Calculated properties

Calculations on TiPbO$_3$ (space group C2/m) with r²SCAN+rVV10 (remark: elastically unstable) yield an elastic modulus c$_{46}$ of 25.7 GPa.
Calculations on Ga$_5$CuSc (space group P4/mmm) with r²SCAN yield an elastic modulus c$_{11}$ of 145 GPa, an elastic modulus c$_{12}$ of 36.0 GPa, an elastic modulus c$_{13}$ of 71.0 GPa, an elastic modulus c$_{33}$ of 127 GPa, an elastic modulus c$_{44}$ of 23.4 GPa and an elastic modulus c$_{66}$ of 34.3 GPa.